ωB97X-D3(BJ) run on IrH(CO)₄ + Al(CH₃)₃ → Ir(CH₃)(CO)₄ + AlH(CH₃)₂ TS (ligand exchange, gas phase), singlet pathway finished: breaking iridium–hydrogen bond distance = 2.58 Å, Mayer bond index of the breaking Ir···H bond = 0.03, breaking aluminum–carbon bond distance = 2.10 Å, Mayer bond index of the breaking Al···C bond = 0.79, distance between the Ir and C atoms of the bond being made = 2.78 Å, Mayer bond order (MBO) of the Ir–C bond being formed = 0.16
ωB97X-D3(BJ) run on gaseous IrHCl2⁺, quartet, cation of: dichlorohydridoiridium finished: R_Ir–H = 1.543 Å, distance from central Ir to ligand Cl = 2.147 Å, Cl–Ir–Cl angle = 173 °, Cl–Ir–H angle = 93 °
ωB97X-D3(BJ) run on the gas-phase ligand exchange Ir(MeCp)(cod) + AlH3 → IrH(cod) + AlH2(MeCp), cod: 1,5-cyclooctadiene finished: Ir-H distance (new bond, first product) = 1.64 Å, Mayer bond order of the first product's new iridium–hydrogen bond = 0.91, Hirshfeld charge of Ir in the first product = 0.16 e, length of the newly formed Al–C bond in the second product = 2.22 Å, Mayer bond order of the new Al-C bond in the second product = 1.86, partial atomic charge of aluminum in the second product (Hirshfeld method) = 0.39 e
ωB97X-D3(BJ) run on gaseous IrH3⁺, doublet, cation of: iridium trihydride finished: distance from central Ir to ligand H = 1.534 Å, smallest ∠(H–Ir–H) = 65 °, θ_max(H–Ir–H) = 100 °
ωB97X-D3(BJ) run on gaseous IrH(chd), name: (1,3-cyclohexadiene)hydridoiridium finished: distance from central Ir to ligand H = 1.655 Å, shortest centre–ligand Ir–C bond distance = 2.034 Å, longest center-to-ligand Ir–C distance = 2.169 Å, H-Ir-chd angle = 147 degrees
ωB97X-D3(BJ) run on the gas-phase ligand exchange Ir(acac)(cod) + AlH3 → IrH(cod) + AlH2(acac), acac: acetylacetonate, cod: 1,5-cyclooctadiene finished: Ir-H distance (new bond, first product) = 1.64 Å, Mayer bond order of the first product's new iridium–hydrogen bond = 0.91, Hirshfeld charge of Ir in the first product = 0.16 e, length of the newly formed Al–O bond in the second product = 1.84 Å, Mayer bond order of the new Al-O bond in the second product = 1.38, partial atomic charge of aluminum in the second product (Hirshfeld method) = 0.41 e
ωB97X-D3(BJ) run on gas-phase conversion of IrH(CO)₄ to Ir(CH₃O)(CO)₄ via protonolysis by CH₃OH with release of H₂ finished: Ir–H bond distance (reacting bond, first reactant) = 1.62 Å, Mayer bond index for the Ir-H bond that reacts in the first reactant = 0.76, Hirshfeld partial charge on the Ir atom of the first reactant = -0.02 e, length of the reacting H–O bond in the second reactant = 0.96 Å, H-O Mayer BO (reacting bond, reactant 2) = 0.98
ωB97X-D3(BJ) run on gaseous IrH2F, name: fluorodihydridoiridium finished: distance from central Ir to ligand H = 1.534 Å, R_Ir–F = 1.864 Å, F–Ir–H angle = 106 °, H–Ir–H angle = 87 °
ωB97X-D3(BJ) run on homogeneous gas-phase silylation step IrH(CO)₄ + Si₂H₆ → Ir(SiH₃)(CO)₄ + SiH₄ finished: Ir–H bond distance (reacting bond, first reactant) = 1.62 Å, Mayer bond index for the Ir-H bond that reacts in the first reactant = 0.76, Hirshfeld partial charge on the Ir atom of the first reactant = -0.02 e, silicon-silicon internuclear separation in the reacting bond of the second reactant = 2.33 Å, MBO of the reacting Si–Si bond in reactant 2 = 0.95, reaction-site Si charge in the second reactant from Hirshfeld population analysis = 0.2 e
ωB97X-D3(BJ) run on the gas-phase ligand exchange IrH(CO)4 + AlCl3 → IrCl(CO)4 + AlHCl2 finished: Ir–H bond distance (reacting bond, first reactant) = 1.62 Å, Mayer bond index for the Ir-H bond that reacts in the first reactant = 0.76, Hirshfeld partial charge on the Ir atom of the first reactant = -0.02 e, length of the reacting Al–Cl bond in the second reactant = 2.07 Å, Al-Cl Mayer BO (reacting bond, reactant 2) = 1.27, Hirshfeld atomic charge q(Al) in the second reactant = 0.54 e
ωB97X-D3(BJ) run on gaseous IrHF⁻, triplet, anion of: fluorohydridoiridium finished: R_Ir–H = 1.645 Å, R_Ir–F = 2.005 Å, F–Ir–H angle = 180 °